{"formula": "tetragonal PaP2", "sg": "P4/nmm", "case": "neutral v_P center (8-fold site), 24-atom supercell, P-rich conditions", "xc": "DFT-PBEsol", "formation energy [eV]": 1.85}
{"formula": "InGa4NAs4", "sg": "Cm", "case": "neutral As-on-Ga antisite (site 4 of 4), 30-atom cell, from the pure elements", "xc": "SevenNet-0 (machine-learned potential)", "formation energy [eV]": 1.04}